First-principles data

[r2SCAN+rVV10] BaFe2O4·H2O (Cm): largest atom-resolved magnetic moment = 3.44 μ_B, net magnetization = 0.00 T, FM stabilisation energy against the most favourable competing order = -474 meV per magnetic atom